DFT results

Task: estimate the HSE06 on r²SCAN geometries result for a Ga atom (bonded to 4 O; 3.60 Å from the defect) at interstitial H (charge -1; as a hydroxyl; nearest metals Ga at 2.3 Å, Zn at 2.5 Å, Zn at 2.6 Å, In at 3.0 Å and Zn at 3.1 Å) in a-InGaZnO4 (cooling rate 3 K/ps) (remark: such values missed their lab check; a learned potential made the glass; it may ionize in a larger cell; metals trap two of the electrons, and in HSE06 such forms are almost never as stable as charge +1).
Answer: ⁷¹Ga quadrupolar coupling constant C_Q 21.1 MHz

Q: What does r2SCAN give for HfO2 in the centrosymmetric orthorhombic Pbcn structure with aluminum substituting for 12.5% of the cations and fluorine for 6.25% of the anions (cell and ions relaxed to zero stress, single Hf28Al4O60F4 SQS cell) (remark: not checked against measurements)?
A: The shortest lattice parameter of the pseudocubic cell is 4.857 Å, the intermediate axis length of the pseudocubic unit cell is 5.172 Å and the longest cell edge in the pseudocubic setting is 5.662 Å.

Task: estimate the LAK on r²SCAN geometries result for an In atom (bonded to 6 O; 3.22 Å from the defect) at an O vacancy holding one H (charge -1; as H on metal; the missing O was bonded to 3 In and 1 Zn; nearest metals In at 1.7 Å, In at 2.1 Å, In at 2.5 Å, In at 2.7 Å and Zn at 3.7 Å) in a-In–Ga–Zn–O with cation ratio In:Ga:Zn = 3:1:2 (remark: such values missed their lab check, which had only other elements; a learned potential made the glass; it may ionize in a larger cell; metals trap two of the electrons, and in HSE06 such forms are almost never as stable as charge +1).
Answer: quadrupole coupling constant C_Q of ¹¹⁵In 173 MHz

Q: What does r²SCAN on r²SCAN+rVV10 geometries give for a Cl atom (in C2H6ClSi; bonded to Si, and to Cu of the surface) of reacted SiMe2Cl2 (split into C2H6ClSi (on Cu) and Cl (on Cu)) on adsorbate-free Cu(111) (adsorbed at an areal density of 1.14/nm²) (remark: other products may be lower)?
A: The Bader atomic charge q(Cl) in the electronic ground state is -0.73 e, the net Bader charge of the core-ionized chlorine atom, core-hole charge included is -0.08 e and the ΔN_Bader of the adsorbate (core-hole state minus ground state, overestimates charge transfer) is 0.57.

Task: estimate the RPBE-D3(0) on r²SCAN+rVV10 geometries result for one NO molecule on free-standing pristine hexagonal bilayer SiO2 (remark: r2SCAN+rVV10 missed its lab check on the few such cases measured; partly strain, at r2SCAN+rVV10's lattice constant).
Answer: permeation TS energy (gas-phase reference) 0.70 eV, barrier to pass through the sheet from its deepest physisorption well 0.80 eV and activation energy Ea from the in-pore minimum to the highest point of the crossing path 0.61 eV

Task: estimate the r²SCAN-D4//ωB97X-D3(BJ) result for the gas-phase dissociative ionization e⁻ + Ta(NEt)I3 → Ta(NEt)I2 + I⁺ + 2 e⁻ (remark: not checked against measurements; includes a large, rough spin-orbit shift).
Answer: thermochemical reaction threshold ΔE(0 K) 13.89 eV

Task: estimate the transition-state theory on rev-vdW-DF2//r²SCAN+rVV10 result for RuO4 adsorbed on amorphous WO3 with 4.1 OH per nm² (a model of tungsten's native oxide) (1.46 nm² cell) (remark: not checked against measurements; one patch of a glass that a learned potential made).
Answer: activation energy for molecular desorption from the Arrhenius equation at 250 °C 0.38 eV, log10 k_des (k_des in s⁻¹) for desorption of the intact molecule at 150 °C 11.1, log10 k_des (k_des in s⁻¹) for desorption of the intact molecule at 250 °C 12.0, log10 k_des (k_des in s⁻¹) for desorption of the intact molecule at 350 °C 12.6 and log10 k_des (k_des in s⁻¹) for desorption of the intact molecule at 450 °C 13.0

Task: estimate the HISS + transition-state theory with r²SCAN prefactors result for V_O defect in amorphous Ga-Zn oxide, Ga/Zn = 5/1 (structure 3, 174 atoms per cell) (remark: a learned potential made the glass; not checked against measurements; the highest saddle's energy is only estimated; corrected for the glass's own relaxation).
Answer: log D (base 10, D in cm²/s) for the +2 charge state at 100 °C -22.8, log D (base 10, D in cm²/s) for the +2 charge state at 200 °C -18.1, log D (base 10, D in cm²/s) for the +2 charge state at 300 °C -15.1 and log D (base 10, D in cm²/s) for the +2 charge state at 400 °C -12.9

Task: estimate the harmonic transition-state theory on RPBE//rev-vdW-DF2 result for the reaction cyclo[CCHCHCHCH]* → cyclo[CCCHCHCH]* + H* on Si-terminated C49-TiSi2(021) (axes a < c < b).
Answer: base-10 logarithm of the forward reaction rate constant in s⁻¹ at 200 °C 13.0, base-10 logarithm of the forward reaction rate constant in s⁻¹ at 300 °C 13.1, base-10 logarithm of the forward reaction rate constant in s⁻¹ at 400 °C 13.1 and log10 kb (s⁻¹ per site, unit coverages) at 300 °C 9.5

Task: estimate the ωB97M-V//ωB97X-D3(BJ) result for the reactant complex of the gas-phase reaction Ru(C2H5)Cp(CO) + SiF(OH)(OSiH3)2 → RuH(OSiF(OSiH3)2)(C2H5)Cp(CO) (singlet; second reactant: a molecular model of a silanol beside a fluoride; surface modeled: silica) (remark: not checked against measurements).
Answer: enthalpy at 298 K with respect to the infinitely separated reactants -42.5 kJ mol⁻¹

Task: estimate the r²SCAN-D4//ωB97X-D3(BJ) result for the gas-phase dissociative electron attachment e⁻ + InMe(NHtBu) → InMe⁻ + NHtBu (remark: not checked against measurements).
Answer: thermochemical reaction threshold ΔE(0 K) 1.08 eV

Q: What does harmonic transition-state theory on optB88-vdW//rev-vdW-DF2 give for the loss of one I atom from adsorbed Al(CH3)I2 to the Mo(111) surface, leaving Al(CH3)I* and I* (remark: the same calculation in rev-vdW-DF2 missed its lab check on barriers)?
A: The base-10 logarithm of the forward reaction rate constant in s⁻¹ at 200 °C is 11.6, the base-10 logarithm of the forward reaction rate constant in s⁻¹ at 300 °C is 11.7, the base-10 logarithm of the forward reaction rate constant in s⁻¹ at 400 °C is 11.8, the log10 kb (s⁻¹ per site, unit coverages) at 300 °C is 6.8 and the reactive sticking coefficient at 300 °C (log10) is 0.0.